[optB88-vdW on rev-vdW-DF2 geometries] bare rutile TiO2(110), ordered monolayer of the thiol C12H10S (R-SH → RS* + H*, R = biphenyl-4-yl, H* on a surface anion), 5.23 molecules per nm², 2 per cell (remark: not checked against measurements; sensitive to the slab's thickness; not every molecule is bonded to the surface; protons moved, so the layer isn't quite the equation's product): ΔE_rxn per molecule (vs uncoated surface + gas, negative if favourable) = -1.37 eV
[optB88-vdW on rev-vdW-DF2 geometries] bare wurtzite ZnO(10-10), ordered monolayer of the thiol C7H8S (R-SH → RS* + H*, R = benzyl, H* on a surface anion), 2.39 molecules/nm², 2 per cell (remark: not checked against measurements): ΔE_rxn per molecule (vs uncoated surface + gas, negative if favourable) = -2.65 eV